- amorphous InGaZnO4 of low density (5.24 g/cm³), Zn atom (bonded to 5 O; 2.83 Å from the defect) at interstitial H (charge +1; as a hydroxyl; nearest metals In at 2.6 Å, Zn at 2.6 Å, Ga at 2.7 Å, In at 2.8 Å and Zn at 2.8 Å): DFT (r2SCAN) (remark: such values missed their lab check; a learned potential made the glass) C_Q(⁶⁷Zn) 22.4 MHz, EFG asymmetry parameter η 0.19